| compound | symmetry | system | method | net moment [μB per atom] |
|---|---|---|---|---|
| SrMgVO4 | I4mm | at 15 GPa | DFT (PBEsol) | 0.11 |